{"compound": "single gas-phase pair of neutral In and Au atoms", "system": "energies in the center-of-mass system, collision at zero impact parameter, lowest state found", "method": "scalar-relativistic MP2", "remark": "not checked against measurements", "closest-approach distance at 1 eV [Å]": 1.958, "closest-approach distance at 3 eV [Å]": 1.886, "closest-approach distance at 10 eV [Å]": 1.734, "closest-approach distance at 30 eV [Å]": 1.533, "closest-approach distance at 100 eV [Å]": 1.269, "closest-approach distance at 300 eV [Å]": 1.014}
{"compound": "single gas-phase pair of neutral He and Sc atoms", "system": "energies in the center-of-mass system, collision at zero impact parameter, lowest state found", "method": "scalar-relativistic Hartree-Fock", "remark": "not checked against measurements", "closest-approach distance at 1000 eV [Å]": 0.2068, "closest-approach distance at 3000 eV [Å]": 0.1055}
{"compound": "single gas-phase pair of neutral O and Re atoms", "system": "energies in the center-of-mass system, collision at zero impact parameter, lowest state found", "method": "scalar-relativistic LDA", "remark": "not checked against measurements; lacks spin-orbit coupling, which matters here", "closest-approach distance at 1 eV [Å]": 1.269, "closest-approach distance at 3 eV [Å]": 1.242, "closest-approach distance at 10 eV [Å]": 1.169, "closest-approach distance at 30 eV [Å]": 1.047, "closest-approach distance at 100 eV [Å]": 0.859}
{"compound": "single gas-phase pair of neutral Zr and Nb atoms", "system": "energies in the center-of-mass system, collision at zero impact parameter, lowest state found", "method": "scalar-relativistic PBE0", "remark": "not checked against measurements", "closest-approach distance at 1 eV [Å]": 1.709, "closest-approach distance at 3 eV [Å]": 1.656, "closest-approach distance at 10 eV [Å]": 1.534, "closest-approach distance at 30 eV [Å]": 1.364, "closest-approach distance at 100 eV [Å]": 1.132, "closest-approach distance at 300 eV [Å]": 0.905}